Computed values

formula & symmetry & theory & result \\
\hline
RhPd2Cu & R3m & r2SCAN & shortest Pd–Cu bond length 2.62 Å; first-neighbor distance r(Rh–Rh) 2.72 Å \\
LaHoH$_{2}$I$_{4}$ & No. 187 & r²SCAN+rVV10 & shortest Ho–H bond length 2.36 Å; shortest La–H bond length 2.36 Å; shortest Ho–I bond length 3.13 Å; shortest La–I bond length 3.25 Å \\
intermetallic BaCa$_{2}$Bi$_{2}$ & No. 164 & r²SCAN+rVV10 & shortest Ca–Bi bond length 3.18 Å; shortest Ba–Bi bond length 3.68 Å \\
RbKNiH6 & P3m1 & r²SCAN+rVV10 & shortest Ni–H bond length 1.50 Å; shortest K–H bond length 2.74 Å; shortest Rb–H bond length 2.82 Å \\
titanium aluminum antimonide (Ti$_{5}$AlSb$_{3}$) & No. 193 & r2SCAN & shortest Ti–Al bond length 2.63 Å; first-neighbor distance r(Ti–Ti) 2.75 Å; shortest Ti–Sb bond length 2.81 Å \\
intermetallic W$_{5}$Mo$_{4}$ & No. 12 & r2SCAN & shortest W–Mo bond length 2.73 Å \\
Mg$_{4}$NCl$_{5}$ & No. 12 & r²SCAN+rVV10 & shortest Mg–N bond length 2.12 Å; shortest Mg–Cl bond length 2.43 Å \\
BaAg6Si2 & P4/mmm & r2SCAN & first-neighbor distance r(Si–Si) 2.47 Å; shortest Ag–Si bond length 2.64 Å; first-neighbor distance r(Ag–Ag) 2.85 Å; shortest Ba–Ag bond length 3.42 Å \\
sodium thallium bromide (Na$_{5}$TlBr$_{6}$) & No. 12 & r²SCAN+rVV10 & shortest Na–Br bond length 2.85 Å; shortest Tl–Br bond length 3.20 Å \\
Ba2Pd6CuP & R-3m & r2SCAN & shortest Pd–P bond length 2.36 Å; shortest Pd–Cu bond length 2.48 Å; shortest Ba–Pd bond length 3.16 Å \\
intermetallic Mg$_{2}$Ni$_{2}$Ga & No. 15 & r2SCAN & shortest Ni–Ga bond length 2.32 Å; shortest Mg–Ni bond length 2.70 Å \\
RbNaLi$_{6}$Si$_{2}$O$_{8}$ & No. 12 & r2SCAN & shortest Si–O bond length 1.64 Å; shortest Li–O bond length 1.88 Å; shortest Na–O bond length 2.52 Å; shortest Rb–O bond length 2.92 Å \\